{"compound": "Y₇Cu₂P₃S₅", "space_group": "P3m1", "method": "r2SCAN", "cell volume per atom [Å^3/atom]": 20.2}
{"compound": "KBaBiUO₇", "space_group": "Imma", "method": "HSE06", "cell volume per atom [Å^3/atom]": 16.5}
{"compound": "AcZrNbO₆", "space_group": "P3̄1c", "method": "r2SCAN", "cell volume per atom [Å^3/atom]": 15.1}
{"compound": "FeAl₃Si₂", "space_group": "Pbcn", "method": "r2SCAN", "cell volume per atom [Å^3/atom]": 14.2}